DFT results

WC predicts that lanthanum aluminate (LaAlO₃) (space group #156) (remark: doubtful: it includes the strain energy of another functional's geometry) has an enthalpy of formation of -2.80 eV atom⁻¹. As measured, La2Al2O6 (R-3c) has a formation enthalpy of -3588 kJ/mol, or -3.7185 eV/atom (298 K). rev-vdW-DF2 gives SnCd₃Se₂Te₂ (space group #99) an enthalpy of formation of -0.37 eV atom⁻¹. SevenNet-0 (machine-learned potential) predicts that TiSiN₂O (space group #8) has an enthalpy of formation of -1.75 eV atom⁻¹. r2SCAN meta-GGA predicts that ordered Ga₀.₅Al₀.₅P₀.₅As₀.₅ (space group #160) has an enthalpy of formation of -0.57 eV atom⁻¹. r2SCAN meta-GGA predicts that L12 Ag3In (space group Pm-3m) has an enthalpy of formation of -0.03 eV atom⁻¹. DFT (PBEsol) gives ZrOSe (space group #216) an enthalpy of formation of -1.52 eV atom⁻¹. vdW-DF-cx predicts that Si₄C₃Ge (space group #156) has an enthalpy of formation of 0.05 eV atom⁻¹. AM05 gives YSc₆InN₈ (space group #6) (remark: doubtful: it includes the strain energy of another functional's geometry) an enthalpy of formation of -1.85 eV atom⁻¹. DFT (PBE) predicts that Pb3Si (space group R3m) has an enthalpy of formation of 0.39 eV atom⁻¹. DFT-LDA gives Mo₃ReS₇Se (space group #156) (remark: doubtful: it includes the strain energy of another functional's geometry) an enthalpy of formation of -0.92 eV atom⁻¹. DFT (PBE) predicts that TaTiSi2 (space group Pmc21) (remark: doubtful: it includes the strain energy of another functional's geometry) has an enthalpy of formation of -0.59 eV atom⁻¹. DFT-LDA gives Sn₃S₂Se₄ (space group #12) (C2/m order with 44% unlike pairs) (remark: doubtful: it includes the strain energy of another functional's geometry) an enthalpy of formation of -0.39 eV atom⁻¹. r2SCAN meta-GGA gives Zr₃MoN₂ (space group #44) (remark: doubtful: it includes the strain energy of another functional's geometry) an enthalpy of formation of -1.12 eV atom⁻¹. PET-OMAD-S (machine-learned potential) gives CaCdZn10 (space group P6/mmm) an enthalpy of formation of -0.07 eV atom⁻¹. DFT-LDA gives lithium aluminum disulfide (LiAlS₂) (space group #156) an enthalpy of formation of -1.29 eV atom⁻¹. PET-OMAD-S (machine-learned potential) predicts that Nb2TaRu3 (space group P4/mmm) has an enthalpy of formation of -0.22 eV atom⁻¹.